HSE06 predicts that CdZn<sub>4</sub>S<sub>3</sub>Se<sub>2</sub> (R3m, #160) (remark: doubtful: it includes the strain energy of another functional's geometry) has an E<sub>form</sub> of -0.9 eV atom⁻¹.